Task: estimate the GGA-PBEsol result for a neutral silicon-on-gallium antisite defect in V5Ga2Si (#69) (calculated in a cell of 32 atoms).
Answer: density of states within about 0.4 eV of the Fermi energy 0.599 states/eV per atom

Q: What does revTPSS give for the (100) facet of InAl4Sb5 (#119) (8.8 Å thick film)?
A: The valence band maximum below the vacuum level is 4.8 eV.

Q: What does GGA-PBEsol give for the (010) surface of Mg5Rh6Si (Cmmm) (19.3 Å film)?
A: The WF is 4.1 eV.

Task: estimate the optB88-vdW result for Pd4AuCu3 (#123).
Answer: density of states within about 0.4 eV of the Fermi energy 0.831 states/eV per atom

Task: estimate the GGA-PBEsol result for the (110) facet of SrCaAg (#12) (4.0 Å thick film).
Answer: calculated band gap 0.0 eV

Task: estimate the HSE result for the (100) facet of Pd8Au3 (#12) (8.5 Å thick film).
Answer: WF 5.1 eV

Q: What does DFT-LDA give for the (100) facet of SbAlTe3 (#2) (8.1 Å thick film)?
A: The valence band maximum below the vacuum level is 5.2 eV.

Q: What does PET-OMat-S (machine-learned potential) give for TaW (#227)?
A: The V/N is 17 A^3/atom.

Q: What does HSE give for the (101) facet of AgBiOSe (#129) (7.3 Å thick film)?
A: The γ_surf is 0.5 J/m².

Task: estimate the HISS+SOC result for a freestanding sheet of Sn2InSbTe5 (#4) (2L).
Answer: calculated band gap 1.1 eV

Task: estimate the r²SCAN result for substitutional carbon on the nitrogen site (next to 6 Y) in YScN2 (#164) (1 of 24 replaced) (remark: doubtful: the moment doesn't fit the electron count, so bands are partly filled on this k-mesh).
Answer: total spin magnetic moment of the cell 0.625 Bohr magnetons and largest on-site spin moment 0.372 Bohr magnetons

Task: estimate the GGA-PBEsol result for the (110) facet of SrV2O6 (#12) (10.0 Å thick film) (remark: doubtful: this method may have relaxed the cell to another structure than the given one).
Answer: electron affinity 4.1 eV

Q: What does MS-B86bl give for CoPtGe2 (#11)?
A: The density of states within about 0.4 eV of the Fermi energy is 0.272 states/eV per atom.

Task: estimate the PET-MAD-S 1.6 (machine-learned potential) result for NaAcTe2 (R-3m).
Answer: formation energy from the elements -1.6 eV per atom

Q: What does PET-OMAD-S (machine-learned potential) give for YHfIr2 (P4/mmm) (remark: without LO-TO splitting)?
A: The highest Γ-point phonon frequency is 194 1/cm.

Q: What does TM give for RuRhTe4 (#14)?
A: The density of states within about 0.4 eV of the Fermi energy is 0.539 states/eV per atom.

Task: estimate the GGA-PBEsol result for the (100) facet of CaPt2GaSn (#129) (8.5 Å thick film).
Answer: calculated band gap 0.0 eV

Task: estimate the DFT-LDA result for ScSbS3 (#11).
Answer: CBM effective mass 0.79 m₀

Q: What does r²SCAN+D3(BJ) give for C substituting for S (site 3 of 3) in Ta2PdS6 (C2/m) (1 in 18)?
A: The lattice constant a is 11.96 angstrom, the unit-cell edge length b is 3.206 angstrom, the cell parameter along the c axis is 9.948 angstrom, the average distance from the dopant site to its 3 nearest neighbors is 1.975 angstrom and the atomic volume change ΔΩ/Ω0 is -0.622 %.

Task: estimate the r²SCAN+SOC result for a neutral arsenic-on-antimony antisite defect (site 1 of 3) in In5Ga3As5Sb3 (#8) (48-atom cell, chemical potentials of the pure elements) (remark: doubtful: it includes the strain energy of another functional's geometry).
Answer: energy of formation -0.5 eV

Q: What does r²SCAN give for substitutional lithium on the nickel site in NiCuGa4 (#69) (1 of 4 replaced)?
A: The energy of substitution is 0.8 eV.

Q: What does DFT-LDA give for Co2Ge3O8 (#12)?
A: The magnetic moment is 0.5 μB per atom.

Q: What does r²SCAN give for a neutral Cu vacancy in CaCu2Al (P63/mmc) (32-atom cell)?
A: The average outward displacement of the defect's nearest neighbors is 0.004 angstrom and the maximum change in position of a host atom is 0.129 angstrom.

Task: estimate the HSE result for the (010) facet of ScZr2Au6 (#12) (23.0 Å thick film).
Answer: calculated band gap 0.0 eV

Task: estimate the PBEsol+DMFT result for RuCu3Al4 (#123).
Answer: largest persistent d-electron local moment in the paramagnet 0.113 Bohr magnetons and largest instantaneous d-electron local moment 1.343 Bohr magnetons

Task: estimate the r²SCAN result for substitutional aluminum on the cadmium site (3-fold site) in Cd2InSbO6 (#146) (1 of 6 replaced).
Answer: calculated widest gap in the density of states around EF 1.100 eV and calculated ε(lowest unoccupied) − ε(highest occupied) 0.000 eV

Task: estimate the DFT-LDA result for GeBiSbTe4 (Cm) (remark: doubtful).
Answer: CBM effective mass 0.17 m₀

Q: What does PET-OMat-S (machine-learned potential) give for substitutional palladium on the cobalt site in MoRu10Co (#148) (1 of 4 replaced)?
A: The energy of substitution is 0.1 eV.

Q: What does r²SCAN give for the (100) facet of Cu2Zn3 (#43) (4.3 Å thick film)?
A: The γ_surf is 1.0 J/m².

Q: What does MACE-MPA-0 (machine-learned potential) give for NbRu3Co2Al4 (#99)?
A: The V/N is 14 A^3/atom.

Task: estimate the r²SCAN result for the (100) surface of LaRhSb2 (P4/nmm) (13.1 Å film).
Answer: density of states within about 0.2 eV of the Fermi energy 0.621 states/eV per atom

Q: What does rev-vdW-DF2 give for BiSbSSeTe (#6) (remark: doubtful: the gap is so narrow that the bands may be crossed or inverted)?
A: The calculated band gap is 0.1 eV.